Calculated properties

Q: What does PBE give for NbOsSi (#189)?
A: The formation energy is -0.55 eV per atom.

Task: estimate the PBE result for Ca2B6O11 (C2).
Answer: formation energy -2.55 eV per atom
In experiments on Ca2B6O11 (phase not stated), the formation enthalpy is -1290 kcal/mol (single crystal, 298 K).

Task: estimate the HSEsol result for Cs3Sb2I6Cl3 (#15).
Answer: formation energy -1.15 eV per atom

Q: What does r²SCAN0 give for elpasolite K2LiScF6 (#225)?
A: The formation energy is -3.70 eV per atom.

Task: estimate the r²SCAN result for CuS2 (P-3).
Answer: formation energy -0.08 eV per atom

Task: estimate the r²SCAN+U result for Ba9FeO10 (#164).
Answer: formation energy -2.66 eV per atom

Q: What does r²SCAN give for ThNi4Pt (Cmmm)?
A: The formation energy is -0.55 eV per atom.

Task: estimate the r²SCAN+D4 result for phosphorus trifluoride (#198).
Answer: formation energy -2.48 eV per atom